Formula  Symmetry  Functional  Magnetic moment [Bohr magnetons per atom]
Ag3Au5  Cmmm  r²SCAN+rVV10  0.0
orthorhombic ZrSnO₃  Amm2, no. 38  r²SCAN+rVV10  0.0